Calculated properties

We ran PET-MAD-S 1.6 (machine-learned potential) on InAlPAs in Pmm2 and found that its V/N is 24.2 Å³/atom.
We ran MACE-MPA-0 (machine-learned potential) on SiZr2SnO8 in Amm2, No. 38 and found that its V/N is 11.3 Å³/atom.